First-principles data

Crystal, Case, Functional, Quadrupole coupling eQVzz/h of ⁶⁷Zn [MHz], Field-gradient asymmetry η, Net spin on the atom (in its Voronoi cell) [electrons], Net p spin on the atom (in its PAW sphere) [electrons], Net d spin on the atom (in its PAW sphere) [electrons]
B4 ZnO, "v_{Zn}-Mg_{Zn} pair, charge -1, spin 1/2, about Cs symmetry, nucleus: Zn with 4 O at 1.96 to 1.98 Å, 3.55 Å from the atom with the most spin", DFT-HSE06, -2.01, 0.35, -0.001, -0.001, 0.001